Calculated properties

At the ωB97X-D3(BJ) level, the pre-reaction complex of the gas-phase ligand exchange Al(C2H5)3 + SiH2Cl2 → Al(C2H5)2Cl + SiH2ClCH2CH3 (singlet spin state) shows a r_Si–C (bond formed during the reaction) of 3.45 Å and a Mayer bond order of the new Si–C bond made by the reaction of 0.02.
According to B3LYP-D4/C-PCM, the second transition state in the aqueous cleavage of the Si-C bond of Si(OH)3-C≡CH (a cluster model of a low-k film, as made or after a plasma) by HF (3 further explicit waters, etchant at 1 mol/L, associative path; at this point: Si-C breaks and 2 H transfers) has a Si–C(leaving group) distance of 2.684 Å and an imaginary frequency magnitude of 160 cm^-1.
At the ωB97X-D3(BJ) level, the transition state of the gas-phase reaction RuCp2 + SiH(OSiH3)3 → RuHCp + Si(OSiH3)3(cyclo[CHCHCHCHCH]) (singlet path, step 2 of 2; second reactant: a molecular model of a hydride; surface modeled: silica) shows a r_Si–C (bond formed during the reaction) of 1.99 Å and a Mayer bond order of the new Si–C bond made by the reaction of 0.80.
At the ωB97X-D3(BJ) level, gaseous SiMe(NH2)3 (name: triamino(methyl)silane) shows a Si–C separation of 1.868 Å, a distance between the central Si atom and a coordinating N atom of 1.725 Å, a min ∠C-Si-N of 105 deg, a widest C–Si–N angle of 119 deg, a minimum N-Si-N angle of 103 deg and a maximum N-Si-N angle of 121 deg.
At the ωB97X-D3(BJ) level, gaseous Si(iPr)Cl3⁻ (doublet, anion of: trichloro(isopropyl)silane) shows a distance between the central Si atom and a coordinating C atom of 1.906 Å, a minimum center–ligand bond length r(Si–Cl) of 2.124 Å, a longest Si–Cl distance from the central atom to a ligand of 2.296 Å, a min ∠C-Si-Cl of 95 deg, a widest C–Si–Cl angle of 104 deg and a minimum Cl-Si-Cl angle of 98 deg.
At the ωB97X-D3(BJ) level, the TS for the gas-phase reaction of Al(CH3)3 with SiH(NH2)3 to give AlH(CH3)2 and Si(CH3)(NH2)3 (singlet path; second reactant: a molecular model of a hydride on nitride; surface modeled: silicon nitride) (remark: another of the model's groups binds in the highest saddle, which may lie too low) shows a bond-forming Si···C distance of 1.95 Å and a Mayer bond order of the forming Si-C bond of 0.97.
At the B3LYP-D4/C-PCM level, the fourth transition state in the aqueous cleavage of the Si-C bond of SiF3-CH3 (a cluster model of a low-k organosilicate) by acid hydrolysis with H3O⁺ (3 further explicit waters, etchant at 1 mol/L, associative path; at this point: Si-O forms, Si-C breaks and 3 H transfers) shows a Si–C(leaving group) distance of 2.021 Å, an imaginary frequency magnitude of 1158 cm^-1, a d(Si–O) of the forming bond of 3.126 Å and an angle between the forming bond and the leaving-group bond of 56 deg.
According to ωB97X-D3(BJ), the transition state of the gas-phase reaction Ru(C2H5)Cp(CO)2 + cyclo[OSiH2OSiH2] → Ru(OSiH2OSiH2CH2CH3)Cp(CO)2 (singlet path; second reactant: a molecular model of a siloxane ring of two Si; surface modeled: silica) has a bond-forming Si···C distance of 1.94 Å and a Mayer bond order of the forming Si-C bond of 0.94.
According to B3LYP-D4/C-PCM, the first transition state in the aqueous cleavage of the Si-C bond of SiF3-CH3 (a cluster model of a low-k organosilicate) by acid hydrolysis with H3O⁺ (6 further explicit waters, etchant at 1 mol/L, associative path; at this point: Si-O forms and H transfer) has a Si–C(leaving group) distance of 1.852 Å, an imaginary frequency magnitude of 592 cm^-1, a d(Si–O) of the forming bond of 1.936 Å and an angle between the forming bond and the leaving-group bond of 90 deg.
According to PBE0-D3(BJ), gaseous SiMe3(CH2SiMe3) has a d_Si-C (central atom-ligand bond) of 1.877 Å, an IAO charge on the central Si of 1.19 e and a q_Bader(Si), central atom of 2.85 e.
At the ωB97X-D3(BJ) level, gaseous Si(nBu)Cl3 (name: butyltrichlorosilane) shows a distance between the central Si atom and a coordinating C atom of 1.843 Å, a distance between the central Si atom and a coordinating Cl atom of 2.037 Å, a θ(C–Si–Cl) of 111 deg and a ∠Cl–Si–Cl of 108 deg.
At the ωB97X-D3(BJ) level, the transition state of the gas-phase reaction RuCp2 + SiCl(OSiH3)3 → RuCpCl + Si(OSiH3)3(cyclo[CHCHCHCHCH]) (singlet path; second reactant: a molecular model of a chloride; surface modeled: silica) shows a bond-forming Si···C distance of 1.93 Å and a Mayer bond order of the forming Si-C bond of 0.86.
At the PBE0-D3(BJ) level, gaseous SiPh4 shows a d_Si-C (central atom-ligand bond) of 1.873 Å, an IAO charge on the central Si of 1.08 e and a q_Bader(Si), central atom of 2.85 e.
At the ωB97X-D3(BJ) level, gaseous Si(nPr)Cl (name: chloro(propyl)silicon) shows a distance between the central Si atom and a coordinating C atom of 1.891 Å, a Si–Cl separation of 2.091 Å and a θ(C–Si–Cl) of 100 deg.
According to ωB97X-D3(BJ), gaseous SiMe2(NC4H8) (name: dimethyl(pyrrolidino)silicon) has a distance between the central Si atom and a coordinating C atom of 1.882 Å, a Si–N separation of 1.730 Å, a ∠C–Si–C of 110 deg and a θ(C–Si–N) of 108 deg.
According to B3LYP-D4/C-PCM, the second transition state in the aqueous cleavage of the Si-C bond of Si(OH)3-CH3 (a cluster model of a low-k organosilicate) by HF (3 further explicit waters, etchant at 1 mol/L, associative path; at this point: Si-C breaks and 2 H transfers) has a Si–C(leaving group) distance of 2.164 Å and an imaginary frequency magnitude of 1335 cm^-1.
According to B3LYP-D4/C-PCM, the intermediate in the aqueous cleavage of the Si-C bond of Si(OH)3-CH2NH2 (a cluster model of a low-k film, as made or after a plasma) by F⁻ (3 further explicit waters, etchant at 1 mol/L, associative path; at this point: adduct) has a Si–C(leaving group) distance of 1.966 Å, a Si–F distance to the incoming group of 1.819 Å and an angle θ between the newly formed bond and the bond to the leaving group (LG) of 169 deg.
According to B3LYP-D4/C-PCM, the second transition state in the aqueous cleavage of the Si-C bond of Si(OSiH3)2(OH)-CH3 (a cluster model of a low-k organosilicate) by HF2⁻ (3 further explicit waters, etchant at 1 mol/L, associative path; at this point: Si-C breaks and H transfer) has a Si–C(leaving group) distance of 2.071 Å and an imaginary frequency magnitude of 1018 cm^-1.
According to B3LYP-D4/C-PCM, the second transition state in the aqueous cleavage of the Si-C bond of Si(OH)3-CH2SiH3 (a cluster model of SiC or SiCO) by F⁻ (6 further explicit waters, etchant at 1 mol/L, associative path; at this point: Si-C breaks and H transfer) has a Si–C(leaving group) distance of 2.772 Å and an imaginary frequency magnitude of 374 cm^-1.
At the B3LYP-D4/C-PCM level, the second transition state in the aqueous cleavage of the Si-C bond of Si(OH)3-CH3 (a cluster model of a low-k organosilicate) by NH2O⁻ (3 further explicit waters, etchant at 1 mol/L, associative path; at this point: Si-C breaks and H transfer) shows a Si–C(leaving group) distance of 2.577 Å and an imaginary frequency magnitude of 934 cm^-1.